Simulation summary

With DFT (PBEsol), we obtain for HfSi₅Ge₆ (C2) (remark: doubtful: the gap is so narrow that the bands may be inverted) a hole mass (harmonic mean over directions) of 0.479 m_e.
With rVV10, we obtain for SnWS₂Se₂ (P3m1) a density of 6.415 g/cm³, a mean distance to the nearest neighbour of 2.582 Å, a lattice constant a of 3.613 Å, a lattice constant c of 12.01 Å and a mean distance from the W site to its 6 nearest neighbours of 2.560 Å.
With DFT (PBE), we obtain for YFeSi (P4/nmm) a density of states within about 0.2 eV of the Fermi level of 0.909 states/eV per atom.
With SevenNet-l3i5 (machine-learned potential), we obtain for V₂MnFe (P4/mmm) a bulk modulus of 246 GPa.